Simulation summary

With the study of a defect (r2SCAN+rVV10, against HSE06's band edges), we obtain for an As interstitial (As$_{i}$) in CO$_{2}$ phase I a defect formation energy (DFE) with E$_{F}$ at the center of the band gap, under defect-favoring growth conditions of 3.85 eV and an energy to form the interstitial from its elemental reservoir at a mid-gap Fermi level of 3.72 eV. Calculations on a Mg interstitial (Mg$_{i}$) in Sr$_{6}$Si$_{2}$O (P2$_{1}$/c) with the study of a defect (r2SCAN, against HSE06's band edges) yield a defect formation energy (DFE) with E$_{F}$ at the center of the band gap, under defect-favoring growth conditions of 1.85 eV and an energy to form the interstitial from its elemental reservoir at a mid-gap Fermi level of 1.68 eV. With the study of a defect (r2SCAN, against HSE06's band edges), we obtain for a Cu interstitial (Cu$_{i}$) in Al$_{4}$GeO$_{8}$ (C2/m) a defect formation energy (DFE) with E$_{F}$ at the center of the band gap, under defect-favoring growth conditions of 1.57 eV and an energy to form the interstitial from its elemental reservoir at a mid-gap Fermi level of 1.57 eV. With the study of a defect (r2SCAN, against HSE06's band edges), we obtain for a Rh atom occupying a Si lattice site (Rh$_{Si}$) in Zn$_{2}$SiO$_{4}$-II a defect formation energy (DFE) with E$_{F}$ at the center of the band gap, under defect-favoring growth conditions of 3.01 eV.